[DFT-HSE06] interstitial O atom in the vicinity of the a-HfO2/a-InGa3Zn2O8 interface, at a depth of 4.1 Å in amorphous HfO2 from interface 2, bonded to 2 Hf + 1 O for q = 0 and to 5 Hf for q = -2 (remark: one site in one model; not converged with the cell's size; its depth differs with its charge; this method missed its lab check): ε(0/-2) − E_VBM, a-InGa3Zn2O8 = 1.77 eV, E_C − E_t (0/-2, a-InGa3Zn2O8) = 1.09 eV, ε(0/-2) − E_VBM, a-HfO2 = 1.68 eV, E_C − E_t (0/-2, a-HfO2) = 3.87 eV